Calculated properties

Calculations on the (110) surface of AgVP2S6 in P2/c (ending in half a plane of S over S, Ag, P, half a plane of S and S) with r2SCAN+rVV10 yield an outer atoms move out from slab middle (S) of -0.08 Å.
Calculations on the (010) face of Ga2AlAsTe3 in Cm (outermost layer Ga2AlAsTe3, subsurface Ga2AlAsTe3) with r2SCAN+rVV10 yield an outer atoms move out from slab middle (As) of 0.10 Å, an outer atoms move out from slab middle (Ga) of -0.46 Å and an outer atoms move out from slab middle (Al) of -0.54 Å.
With r2SCAN+rVV10, we obtain for the (010) face of PNF2 in Cmc2_1 (outermost layer 2 F, subsurface P) an outer atoms move out from slab middle (F) of -0.02 Å.
With r2SCAN, we obtain for the (010) surface of LaMg3Zn2 in C2/m (ending in LaMg3Zn2 over LaMg3Zn2) an outer atoms move out from slab middle (Zn) of -0.19 Å, an outer atoms move out from slab middle (La) of -0.22 Å and an outer atoms move out from slab middle (Mg) of 0.02 Å.
Calculations on the (001) face of Fe3Ir in P4/mmm (outermost layer a half-occupied layer of Fe, subsurface FeIr) with r2SCAN yield an outer atoms move out from slab middle (Fe) of -0.08 Å.
Calculations on the (110) face of Heusler LaCu2In (outermost layer LaCu2In, subsurface LaCu2In) with r2SCAN yield an outer atoms move out from slab middle (La) of 0.29 Å, an outer atoms move out from slab middle (Cu) of -0.18 Å and an outer atoms move out from slab middle (In) of -0.16 Å.
With r2SCAN, we obtain for the (110) face of beta-La (outermost layer a half-occupied layer of La, subsurface La) an outer atoms move out from slab middle (La) of -0.42 Å.
With r2SCAN+rVV10, we obtain for the (111) face of GaSbS3 in Pnma (outermost layer S (out of GaS), subsurface GaS, SbS, Ga (out of GaS) and S) an outer atoms move out from slab middle (S) of -0.01 Å.
With r2SCAN, we obtain for the (001) surface of BaBi2B4O10 in P21/c (ending in O over BO3, BiO, BaBi, O, B, 2 B, O, O, 2 O, 2 O, O, O, 2 B, B, O and BaBi2O) an outer atoms move out from slab middle (O) of 0.04 Å.
Calculations on the (001) face of MnCo2Ga3 in P4/mmm (outermost layer a half-occupied layer of Mn, subsurface Ga) with r2SCAN yield an outer atoms move out from slab middle (Mn) of -0.18 Å.
Calculations on the (010) face of Ag2CdSnTe2Se2 in Fmm2 (outermost layer a half-occupied layer of Ag2Te2, subsurface CdSnSe2) with r2SCAN+rVV10 yield an outer atoms move out from slab middle (Te) of 0.23 Å and an outer atoms move out from slab middle (Ag) of -0.88 Å.
Calculations on the (110) face of La4PSe3 in Cmmm (outermost layer a half-occupied layer of Se, subsurface 2 La) with r2SCAN+rVV10 yield an outer atoms move out from slab middle (Se) of -0.15 Å.
With r2SCAN, we obtain for the (0001) face of NiCu in R-3m (outermost layer Cu, subsurface Ni) an outer atoms move out from slab middle (Cu) of -0.01 Å.
Calculations on the (010) face of SrCaTi2O6 in Pmc2_1 (outermost layer 2 O, subsurface O) with r2SCAN yield an outer atoms move out from slab middle (O) of -0.26 Å.
Calculations on the (101) surface of ZrS3 in P21/m (ending in S over ZrS, S and S) with r2SCAN+rVV10 yield an outer atoms move out from slab middle (S) of -0.08 Å.
Calculations on the (11-20) face of BiGaTeO6 in P312 (outermost layer a half-occupied layer of O, subsurface a half-occupied layer of O and O) with r2SCAN yield an outer atoms move out from slab middle (O) of -0.33 Å.